| Crystal | Symmetry | Theory | Remark | Formation energy per atom [eV/atom] |
|---|---|---|---|---|
| Ba2CaTi3F18 | Immm | vdW-DF-cx | doubtful: it includes the strain energy of another functional's geometry | -3.83 |
| Zr8N3O2 | C2/m | MS-B86bl | doubtful: it includes the strain energy of another functional's geometry | -1.59 |